Crystal  Functional  Remark  Splitting to the next level [meV]
+0.6%-strained Si with [B] = 3 × 10¹⁴ cm⁻³  VASP (PBEsol)  the next with an even envelope  24.9
Mg-doped GaP (1×10¹³ cm⁻³) under +0.5% strain  VASP (r2SCAN)  the next with an even envelope  28.9